Crystal	Case	Method	Strain energy [meV atom⁻¹]	avg. in-plane stress (+ = tension) [GPa]
B3 BeTe	under biaxial strain of +2.4% in the (110) plane	PBE+D4	10.64	3.164